Computed values

formula; symmetry; case; expt.; theory; remark; result
Co3Zr2Hf; P-3m1, #164; (10-10) facet, 7.7 Å thin film; -; HISS; -; calculated band gap 0.00 eV
CrLiRb2I6; P-3m1, #164; (10-10) facet, 6.8 Å thin film; -; HSE06; -; net magnetic moment 0.30 μB/atom
TaZr2Se5Te; Cm, #8; -; -; rVV10; -; volume 25.9 Å³/atom
ZrNi2Al5; C2/m; Sc substituting for Zr, 1 in 4; -; r2SCAN; -; "lattice constant a 5.645 Å; lattice constant b 5.645 Å; lattice constant c 7.781 Å; mean distance from the doped site to its 12 nearest neighbours 2.895 Å; change in volume per atom 0.086 %"
PdMoWV; I4mm, #107; -; -; r2SCAN; -; volume 14.9 Å³/atom
In3Mg2; R-3m, #166; -; -; HSE06; doubtful: it includes the strain energy of another functional's geometry; formation energy -0.07 eV/atom
Sn2NbTe3SSe2; Cm, #8; -; -; r2SCAN; -; calculated band gap 0.00 eV
Sc3CP; Cmcm, #63; (110) facet, 10.0 Å thin film; -; r2SCAN; -; work function 3.40 eV
manganese aluminum (MnAl); I4_1/amd, #141; -; MnAl (τ, P4/mmm): ordered moment = 1.94 μB (for Mn); PBEsol+SOC; -; "density of states within about 0.2 eV of the Fermi level 0.689 states/eV per atom; largest spin moment on one atom 2.599 μB; largest orbital moment on one atom, in size 0.015 μB"
ordered In0.5Ga0.5F3; P-31c, #163; v_F[0], 48-atom cell, μi = μi(pure element); -; r2SCAN+D3(BJ); -; formation energy 5.73 eV
SnAg5; Cmmm, #65; (100) facet, 4.2 Å thin film; -; PBEsol; -; density of states within about 0.2 eV of the Fermi level 0.368 states/eV per atom
HgCd4SeTe4; Cm, #8; Hg_Cd[0] (next to 4 Te), 30-site supercell; -; HSE06; -; "calculated widest gap near the Fermi level 0.923 eV; calculated gap between filled and empty levels 0.923 eV"
HgCs2ClBr3; Immm, #71; (100) facet, 10.9 Å thin film; -; PBEsol; -; surface energy 0.13 J/m2
Au14MnGe; Amm2, #38; v_Au[0] (site 5 of 7), 32-site supercell; -; PBEsol; -; "mean outward shift of the defect site's first shell of neighbours -0.061 Å; largest shift of a host atom 0.140 Å"
ordered InP0.4Sb0.6; Cm, #8; v_P[0] (site 2 of 2), 40-atom cell, μi = μi(pure element); -; PBEsol; doubtful; formation energy 1.88 eV
PbSnSi4Ge6; C2, #5; -; -; r2SCAN; -; "density 5.082 g/cm³; mean distance to the nearest neighbour 2.449 Å; lattice constant a 5.771 Å; lattice constant b 17.21 Å; lattice constant c 5.751 Å; β of the conventional cell 90.01 °"
In4AuPdSr2; Amm2, #38; (010) facet, 9.1 Å thin film; -; PBEsol; doubtful; density of states within about 0.2 eV of the Fermi level 0.614 states/eV per atom
VMoS4; Cm, #8; sheet, 1L nanosheet; -; HSE06+D3(BJ); doubtful: it includes the strain energy of another functional's geometry; formation energy -0.89 eV/atom
TiLa2N2S2; I4/mmm, #139; -; -; HSE06; -; calculated band gap 1.30 eV
Ga2AlSb3; Cmc21; (100) surface, 19.4 Å film; -; HSEsol; -; ionization energy 4.96 eV
rocksalt sodium hydride; -; -; -; GW (G₀W₀@PBE); -; calculated band gap 6.06 eV
FeLa2LiO6; R-3, #148; Rh_Fe, substituted fraction x = 1/4; -; mBEEF; not the ground state; "net spin moment of the cell 11 μB; largest spin moment on one atom 2.442 μB"
Ga3AlN4; Pmm2; -; -; r2SCAN; -; "lattice constant a 3.158 Å; lattice constant b 6.317 Å; lattice constant c 4.463 Å"
SnAuSb2; I-42d, #122; (110) facet, 4.5 Å thin film; -; PBEsol; -; density of states within about 0.2 eV of the Fermi level 0.776 states/eV per atom
discandium carbide (Sc2C); P-3m1, #164; O_C, substituted fraction x = 1/9; -; LDA; -; density of states within about 0.4 eV of the Fermi level 0.895 states/eV per atom
Au2ScYGe2; P3m1, #156; (11-20) facet, 8.7 Å thin film; -; rev-vdW-DF2; doubtful: it includes the strain energy of another functional's geometry; surface energy 1.42 J/m2
lithium aluminum selenide (LiAlSe2); I-42d, #122; -; -; PBEsol; -; mean electron effective mass 0.40 m_e
UNI; P4/nmm, #129; sheet, 1L nanosheet; -; r2SCAN+D3(BJ); -; largest spin moment on one atom 1.619 μB
AlZnFe2; I-4m2, #119; (100) facet, 5.4 Å thin film; -; PBEsol; -; surface energy 2.14 J/m2
Al2NiPt; Fm-3m, #225; (110) facet, 8.4 Å thin film; -; HSE06; doubtful; density of states within about 0.2 eV of the Fermi level 0.306 states/eV per atom
LaMnFeSi2; I-4m2; (100) surface, 7.9 Å film; -; HSE06; -; calculated band gap 0.00 eV
Na2ThAg2Se4; C2/m; -; -; HSE06; -; volume 25.7 Å³/atom